Computed values

Task: estimate the r2SCAN+U result for triclinic MnSb4O12 (P1).
Answer: density 6.07 g/cc and decomposition energy (negative if stable) 50 meV/atom

Q: What does DFT-r2SCAN give for L12 yttrium trialuminide?
A: The current spin polarization (I_maj − I_min)/(I_maj + I_min) is 0.00 %, the smallest principal plasma frequency is 6.06 eV, the maximum directional plasma frequency ωp,max is 6.06 eV, the ρλ product is 14.2 10⁻¹⁶ Ω m², the ρλ figure of merit along the optimum axis is 14.2 10⁻¹⁶ Ω m² and the highest ρλ among the transport axes is 14.2 10⁻¹⁶ Ω m².

Q: What does DFT-HSE06 give for rhombohedral KIrS2 (R-3m)?
A: The calculated smallest direct gap is 2.51 eV.

Q: What does DFT-HSE06 give for rhombohedral CaPbTe2 (R-3m)?
A: The calculated energy gap is 2.04 eV.

Task: estimate the r2SCAN+rVV10 result for Cu2CdSnTe2Se2 (C2).
Answer: Debye average elastic wave velocity (vm) 2.08 km s⁻¹, longitudinal sound velocity along the fastest direction 4.02 km s⁻¹, min. single-crystal sound speed (all directions) 1.45 km s⁻¹, acoustic impedance Z (polycrystal) 22.5 MRayl and amorphous limit of the lattice thermal conductivity at room temperature from the Cahill model 0.45 W m-1 K-1

Q: What does r2SCAN+rVV10 give for orthorhombic Cd2ZnTe3 (Imm2)?
A: The modulus of rigidity (G) is 17 GPa and the Young's modulus is 44 GPa.

Task: estimate the DFT-r2SCAN result for a (10-11)-oriented hexagonal SrCu3Si2 surface (P6/mmm).
Answer: electron work function 3.27 eV

Q: What does DFT-r2SCAN give for tetragonal AgIn3P2Te2 (P-4m2)?
A: The calculated energy gap is 0.31 eV.

Q: What does DFT-HSE06 give for InAl3As4 (P-43m)?
A: The lattice contribution to the thermal conductivity at room temperature, maximum over all directions (Boltzmann transport, HSE06) is 31.37 W m-1 K-1.

Q: What does DFT-r2SCAN give for hexagonal SrIr3B2 (P6/mmm)?
A: The ΔEf is -0.57 eV/atom.

Q: What does DFT-HSE06 give for double perovskite strontium copper tellurate (remark: without scattering by spins)?
A: The HSE06 lattice thermal conductivity in the a direction at room temperature from the phonon BTE is 2.24 W m-1 K-1, the lattice thermal conductivity along the b axis at room temperature from the Boltzmann transport equation with HSE06 is 2.24 W m-1 K-1, the BTE-predicted c-direction phonon thermal conductivity κph at room temperature in HSE06 is 1.76 W m-1 K-1, the average lattice thermal conductivity without isotope scattering at room temperature from the Boltzmann transport equation using HSE06 is 2.08 W m-1 K-1 and the lattice contribution to the thermal conductivity at room temperature, maximum over all directions (Boltzmann transport, HSE06) is 2.24 W m-1 K-1.

Task: estimate the DFT-r2SCAN result for tetragonal SrZn2BeO4 (I-42m).
Answer: density 5.40 g/cc, decomposition energy (negative if stable) 93 meV/atom and E_coh per atom 4.69 eV/atom

Task: estimate the Boltzmann equation in r2SCAN+rVV10 result for trigonal BaBi2O6 (P-31m).
Answer: relative coherence contribution to the lattice thermal conductivity at room temperature (BTE, r2SCAN) 3.61 %, κL,max/κL,min at room temperature (r2SCAN, BTE) 1.75, r2SCAN BTE phonon thermal conductivity κph in the direction of poorest heat conduction at room temperature 2.80 W m-1 K-1, r2SCAN BTE mode-averaged phonon linewidth normalized by frequency at room temperature 1.58 % and r2SCAN BTE lattice thermal conductivity at room temperature, averaged over x, y and z 4.19 W m-1 K-1

Q: What does DFT-HSE06 give for Ca3Al2Si3O12 (Ia-3d)?
A: The calculated energy gap is 7.13 eV.

Q: What does DFT-r2SCAN give for orthorhombic Ir11Zn6B5 (Pmm2)?
A: The ΔEf is -0.31 eV/atom.

Q: What does r2SCAN+rVV10 give for tetragonal Na8Cd (I4/mmm)?
A: The second-largest principal plasma energy ħω_p as a fraction of the largest is 0.99, the integrated solar absorptance A_sol of an optically flat surface is 10 %, the visible light transmission (VLT) at 10 nm film thickness is 70 %, the negative of the ratio of the real to the imaginary part of the permittivity at 633 nm is 6.06, the optical reflectance for 633 nm light is 91 % and the absolute reflectance anisotropy between polarizations at 633 nm is 0 points.

Q: What does r2SCAN+rVV10 give for monoclinic Hg2Zn2Te3Se (C2)?
A: The density is 6.95 g/cc and the E_coh per atom is 2.27 eV/atom.

Q: What does Boltzmann equation in r2SCAN give for NaGaSi2O6 (C2/c)?
A: The relative coherence contribution to the lattice thermal conductivity at room temperature (BTE, r2SCAN) is 7.00 %, the κL,max/κL,min at room temperature (r2SCAN, BTE) is 1.57, the r2SCAN BTE phonon thermal conductivity κph in the direction of poorest heat conduction at room temperature is 6.09 W m-1 K-1, the r2SCAN BTE mode-averaged phonon linewidth normalized by frequency at room temperature is 1.61 % and the lattice thermal conductivity (κxx + κyy + κzz)/3 at room temperature in r2SCAN is 7.27 W m-1 K-1.

Q: What does DFT-r2SCAN give for a (31-1)-oriented monoclinic LiCaZn surface (C2/m)?
A: The electron work function is 2.92 eV.

Q: What does DFT-PBEsol give for a (110)-oriented tetragonal molybdenum monoboride surface?
A: The electron work function is 4.83 eV.

Task: estimate the DFT-HSE06 result for tetragonal Zr3SnO8 (I-42m).
Answer: calculated energy gap 5.62 eV

Task: estimate the DFT-r2SCAN result for a (100)-oriented orthorhombic KAu3Cd2 surface (Cmcm).
Answer: E_surf 0.59 J m-2

Q: What does Boltzmann equation in r2SCAN give for rhombohedral Ra3ZnO4 (R-3c)?
A: The relative coherence contribution to the lattice thermal conductivity at room temperature (BTE, r2SCAN) is 22.92 %, the κL,max/κL,min at room temperature (r2SCAN, BTE) is 1.02, the smallest principal value of the lattice thermal conductivity tensor at room temperature calculated with the r²SCAN functional is 1.53 W m-1 K-1, the r2SCAN BTE mode-averaged phonon linewidth normalized by frequency at room temperature is 5.63 % and the r2SCAN BTE lattice thermal conductivity at room temperature, averaged over x, y and z is 1.54 W m-1 K-1.

Task: estimate the DD-r2SCANH with spin-orbit coupling result for MgCd2Te3 (Cc).
Answer: Eg^dir − Eg (DD-r2SCANH) 0.00 eV